Computed values

golden rule on k·p from HSE with spin-orbit coupling, exact exchange interpolated by composition run on −0.6%-strained AlIn3Sb4 finished: coefficient of radiative recombination (B) = 1.27 10⁻¹⁰ cm³/s